First-principles data

DFT (PBEsol) gives orthorhombic TaLaO4 (remark: doubtful) a hole effective mass m_h* harmonically averaged over directions of 2.326 m₀.
DFT (r2SCAN) predicts that SnZnS (P3m1, no. 156) (in the unit cell of HgSnS) has a N(E) within ~0.2 eV of E_F of 0.368 states/eV per atom and an average v_F of 5.383 10⁵ m/s.
PBEsol+U predicts that LaCu2BiO2Se2 (P4mm) (remark: doubtful: the gap is so narrow that the bands may be inverted) has an electron effective mass m* of 0.17 m₀.
DFT (PBEsol) gives GaNi3Co4 (I4/mmm, no. 139) a cell parameter a of 3.455 angstrom, a c-axis lattice parameter of 14.31 angstrom, a calculated density of 9.364 g/cm³, a mean nearest-neighbour distance of 2.437 angstrom, a min. Co–1NN distance of 2.435 angstrom and a distance from Co to its farthest first-shell neighbor of 2.527 angstrom.
hybrid DFT (HSE06) gives HgCdMg4S6 (P1, no. 1) an electron effective mass m* of 0.26 m₀.
PET-OMAD-S (machine-learned potential) gives AlGaAsSb (P2/m, no. 10) a θ_D from the mean sound velocity of 265.6 K.
hybrid DFT (HSE06) predicts that a two-dimensional crystal of MoWS3Se (uniaxial strain ε_yy = -1%, y in-plane and ⊥ shortest lattice vector) (remark: doubtful) has an E_vac − E_CBM of 4.1 eV.
BEEF-vdW gives Fe2Rh5Cu (I4/mmm) a formation energy of 0.0 eV/atom.
MS1 gives Pb4Fe (P4/mcc, no. 124) (remark: doubtful) a N(E) within ~0.4 eV of E_F of 0.478 states/eV per atom.
SCAN gives HfTiRhAg3 (P4mm) a reflectivity at 589 nm of 51.24 %, a refractive index at a wavelength of 589 nm of 3.477, an imaginary part of the refractive index at 589 nm of 2.912, a refractive index at a wavelength of 193 nm of 1.450 and an imaginary part of the refractive index at 193 nm of 2.237.
DFT (r2SCAN) gives LuLaO3 (P3m1, no. 156) an electron effective mass m* of 1.16 m₀.
hybrid DFT (HSE06) predicts that Ir2ScHf (P42/mmc, no. 131) (+3.6% uniaxial deformation along [100]) has a strain-induced change in total energy of -12.45 meV atom⁻¹ and an axial stress under uniaxial loading (tensile positive) of 1.378 GPa.